Within transition-state theory on rev-vdW-DF2//r2SCAN+rVV10 (no better than guessing on published processes), the initial uptake of tris(dimethylamino)silane after the inhibitor aniline (100 Pa; a full layer wherever it stays) on bare Ru(0001) surface relative to amorphous SiO<sub>2</sub> with 4.1 OH nm⁻² (precursor at 10 Pa) (remark: this method missed its lab check on sticking probabilities; first steps on ideal surfaces, not a film's selectivity; one patch of a glass that a learned potential made; the slab has a lower form; this approach missed its lab check on selectivity; uptake on Ru(0001) is rough) is found to have an orders of magnitude by which uptake on Ru(0001) is faster than on SiO<sub>2</sub> at 150 °C of -0.4, an orders of magnitude by which uptake on Ru(0001) is faster than on SiO<sub>2</sub> at 250 °C of -0.5 and an orders of magnitude by which uptake on Ru(0001) is faster than on SiO<sub>2</sub> at 350 °C of -0.5.